N_Si + H near the Si2N2O/Si(001) interface, 3.9 Å into the Si from interface 1
functional: r2SCAN
remark: one site in one model; includes a wider rearrangement of the stack; not checked against measurements
binding energy with respect to atomic H (positive = exothermic binding), q = 0 → 0: 3.82 eV
binding energy Eb with respect to a free H atom (EF at the Si CBM, Eb > 0 if bound): 3.59 eV

defect complex of C_O and H near the interface of amorphous Al2O3 on amorphous InGa3Zn2O8, 5.9 Å into the amorphous InGa3Zn2O8 from interface 1
functional: HISS
remark: one site in one model; includes a wider rearrangement of the stack; an unsure charge correction; not checked against measurements
detachment energy of hydrogen as a free atom when the Fermi level lies at the conduction band edge of amorphous InGa3Zn2O8: 2.56 eV

O vacancy with added H near the interface of amorphous Al2O3 on SnO(001), 2.7 Å into the SnO from interface 1
functional: HSE06+D3(BJ)
remark: one site in one model; includes a wider rearrangement of the stack; the passivant doesn't stay bonded at the defect; an unsure charge correction; its depth differs with its charge; not checked against measurements
Eb vs. free H atom (EF = EV of SnO, positive when bound): 3.21 eV
binding energy relative to an isolated H atom with the Fermi level at midgap of SnO (positive = bound): 3.08 eV
H removal energy referenced to the free atom at EF = Ev + Eg of SnO (positive if bound): 2.96 eV

•In≡P2O dangling bond with an added H, near the HfO2/InP(001) interface with In termination, 1.0 Å into the InP from interface 2, the lower cation-terminated (001) face of InP against HfO2
functional: HSE06
remark: one site in one model; a lower structure may be missing; a form with H as a separate proton is probably lower; not checked against measurements
Eb vs. free H atom (EF = EV of InP, positive when bound): 0.52 eV

Si vacancy–H complex near the HfO2/Si(001) interface, 3.1 Å into the Si from interface 1, the upper (001) face of Si against HfO2
functional: r2SCAN
remark: one site in one model; includes a wider rearrangement of the stack; not checked against measurements
binding energy with respect to atomic H (positive = exothermic binding), q = 0 → 0: 2.87 eV
binding energy Eb with respect to a free H atom (EF at the Si CBM, Eb > 0 if bound): 3.09 eV

nitrogen on oxygen's site with extra hydrogen near the interface of amorphous SiO2 on amorphous InGaZnO4, model 2, 3.5 Å into the amorphous InGaZnO4 from interface 2
functional: HSE06
remark: one site in one model; not checked against measurements
binding energy with respect to atomic H (positive = exothermic binding), q = 0 → 0: 4.55 eV
detachment energy of hydrogen as a free atom when the Fermi level lies at the conduction band edge of amorphous InGaZnO4: 3.45 eV

C dangling bond (backed by three Si, a C adatom on the hollow site) with added H near the interface of SiO2 on the polar faces of 4H-SiC (model 3), 0.4 Å into the amorphous SiO2 from interface 1, the Si face, (0001), of 4H-SiC against SiO2
functional: r2SCAN
remark: one site in one model; a lower structure may be missing; the same calculation in HSE06 missed its lab check
binding energy with respect to atomic H (positive = exothermic binding), q = 0 → 0: 4.67 eV
binding energy with respect to atomic H (positive = exothermic binding), q = -1 → -1: 3.41 eV
energy released on capture of an isolated hydrogen atom from vacuum (EF − EV = 0 in 4H-SiC): 4.67 eV
binding energy relative to an isolated H atom with the Fermi level at midgap of 4H-SiC (positive = bound): 4.67 eV
binding energy with respect to free atomic hydrogen for a Fermi level at the 4H-SiC conduction-band edge (positive means favourable): 3.78 eV

near-interfacial O-DB (backed by 2 Al, H added) in the amorphous Al2O3/1L-MoS2 stack, 1.2 Å into the amorphous Al2O3 from interface 1
functional: r2SCAN+rVV10
remark: one site in one model; includes a wider rearrangement of the stack; a lower structure may be missing; not checked against measurements
binding energy with respect to atomic H (positive = exothermic binding), q = 0 → 0: 5.27 eV
Eb relative to an isolated H atom (positive if bound), EF at the valence-band maximum of monolayer MoS2: 5.27 eV

defect complex of N_O and H near the interface of amorphous HfO2 on amorphous InGa3Zn2O8, 2.3 Å into the amorphous InGa3Zn2O8 from interface 1
functional: HSE06
remark: one site in one model; includes a wider rearrangement of the stack; its depth differs with its charge; the passivant doesn't stay bonded at the defect; not checked against measurements
binding energy with respect to atomic H (positive = exothermic binding), q = +5 → +5: 4.30 eV
binding energy with respect to atomic H (positive = exothermic binding), q = +4 → +4: 2.97 eV
H binding energy with EF at the valence band edge of a-InGa3Zn2O8 (free-atom reference, positive = bound): 5.19 eV
H binding energy with EF at midgap of a-InGa3Zn2O8 (free-atom reference, positive = bound): 3.87 eV

Ca on Ga's site with added H near the interface of Al2O3 on GaN(0001), 3.3 Å into the GaN from interface 1, the Ga face, (0001), of GaN against Al2O3
functional: HSE06
remark: one site in one model; its depth differs with its charge; not checked against measurements
binding energy with respect to atomic H (positive = exothermic binding), q = 0 → 0: 3.97 eV
binding energy relative to an isolated H atom with the Fermi level at midgap of GaN (positive = bound): 3.12 eV
H removal energy referenced to the free atom at EF = Ev + Eg of GaN (positive if bound): 1.52 eV

N vacancy plus H close to the interface between Si3N4 and a polar face of GaN, 1.2 Å into the amorphous Si3N4 from interface 1, the Ga face, (0001), of GaN against Si3N4
functional: HISS
remark: one site in one model; the passivant doesn't stay bonded at the defect; not checked against measurements
binding energy with respect to atomic H (positive = exothermic binding), q = +2 → +2: 3.98 eV
Eb vs. free H atom (EF = EV of GaN, positive when bound): 2.38 eV
binding energy relative to an isolated H atom with the Fermi level at midgap of GaN (positive = bound): 2.87 eV

O vacancy plus H close to the interface between SiO2 and a polar face of GaN, 2.5 Å into the amorphous SiO2 from interface 1, the Ga face, (0001), of GaN against SiO2
functional: r2SCAN
remark: one site in one model; not checked against measurements
binding energy with respect to atomic H (positive = exothermic binding), q = 0 → 0: 1.89 eV

Si on Ga's site with added H near the interface of amorphous SiO2 on β-Ga2O3(-201), 2.5 Å into the β-Ga2O3 from interface 1
functional: HISS
remark: one site in one model; its depth differs with its charge; not checked against measurements
binding energy (positive if bound) relative to a free H atom (Fermi level at the VBM of β-Ga2O3): 6.33 eV
binding energy (positive if bound) relative to a free H atom (Fermi level at mid-gap of β-Ga2O3): 3.65 eV
binding energy (positive if bound) relative to a free H atom (Fermi level at the CBM of β-Ga2O3): 0.97 eV

an N vacancy with added H near the interface of pseudomorphic Al0.25Ga0.75N on GaN(0001), 1.6 Å into the Al0.25Ga0.75N from interface 2, the N face, (000-1), of GaN against Al0.25Ga0.75N
functional: HSE06
remark: one site in one model; not checked against measurements
binding energy with respect to atomic H (positive = exothermic binding), q = +1 → +1: 1.35 eV
binding energy with respect to atomic H (positive = exothermic binding), q = 0 → 0: 2.44 eV
H removal energy referenced to the free atom at EF = Ev + Eg of GaN (positive if bound): 2.44 eV

N on O's site with added H near the interface of amorphous Al2O3 on amorphous InGaZnO4, 0.2 Å into the amorphous InGaZnO4 from interface 1
functional: HSE06
remark: one site in one model; not checked against measurements
binding energy with respect to atomic H (positive = exothermic binding), q = 0 → 0: 4.43 eV
detachment energy of hydrogen as a free atom when the Fermi level lies at the conduction band edge of amorphous InGaZnO4: 4.01 eV

an N dangling bond (backed by two Si) with added H near the interface of Si3N4 on the polar faces of Al0.25Ga0.75N, 3.3 Å into the amorphous Si3N4 from interface 1, the metal face, (0001), of Al0.25Ga0.75N against Si3N4
functional: r2SCAN
remark: one site in one model; a lower structure may be missing; not checked against measurements
binding energy with respect to atomic H (positive = exothermic binding), q = 0 → 0: 4.72 eV
Eb vs. free H atom (EF = EV of Al0.25Ga0.75N, positive when bound): 4.72 eV